{"formula": "slab of GaN with SiO₂-covered polar faces", "case": "O atom (bonded to 2 Si at 1.60 to 1.61 Å with an angle of 152°; 5.2 Å into the amorphous SiO2 from the interface at the N face (000-1) of GaN) in a stack", "xc": "r2SCAN ΔSCF on HSE06 geometries", "remark": "atoms' shifts narrowly missed their lab check; one small model of the interface", "O 1s binding energy shift relative to the average inside the amorphous SiO₂ [eV]": -0.12}
{"formula": "[Sc(OH)₃(H₂O)₃] species in an aqueous medium", "case": "distorted octahedral singlet complex", "xc": "B3LYP-D4/C-PCM with no outer waters", "r(O–H) for the most positive H [Å]": 0.970, "zero-point vibrational energy [kJ mol⁻¹]": 279.8, "ligancy of Sc": 6}